Computed values

## SiH3CH3 adsorbed on the F-precovered (16.9 nm⁻²), Si-terminated (112) surface of tetragonal MoSi2, lateral cell area: 1.24 nm²
optB88-vdW//rev-vdW-DF2 results
remark: the same calculation in rev-vdW-DF2 missed its lab check on clean surfaces; the surface itself rearranges; the layer has a lower arrangement that the search missed; may include a further rebuilding of the surface
surface binding energy of the adsorbate, Eb (negative if bound): -0.34 eV
adsorption energy penalty vs. the clean surface (positive = weaker binding): 0.04 eV

## pristine monoclinic HfO2(-111), N atom (in C2H6N; bonded to 2 C, and to Hf of the surface) of the adsorbed product of the step Ta(NMe2)5 → Ta(NMe2)4* + NMe2*, at a coverage of 0.76/nm²
PBEsol ΔSCF on r2SCAN+rVV10 geometries results
remark: not checked against measurements; the product may have lower forms
N 1s core-level shift vs. N bonded to 2 C and Ta in gas-phase Ta(NMe2)5, averaged over 5 such atoms: -0.67 eV